First-principles data

crystal & symmetry & case & theory & result \\
\hline
TiTaW2 & F-43m & - & DFT (LDA) & formation energy -0.06 eV/atom \\
Zn$_{3}$Ni$_{2}$Y & P6/mmm, No. 191 & - & DFT (LDA) & formation energy -0.43 eV/atom \\
Ca8N2P2TeSe & Amm2 & - & BEEF-vdW & formation energy -1.27 eV/atom \\
ordered SrMg$_{0.5}$Zn$_{0.5}$ & P4/mmm, No. 123 & +1.12% shear, axes [100] and [001] & DFT-HSE06 & density of states within about 0.2 eV of the Fermi level 0.680 states/eV per atom; mean Fermi velocity 4.298 10⁵ m/s; energy relative to the unstrained cell 0.288 meV/atom; shear stress 0.244 GPa \\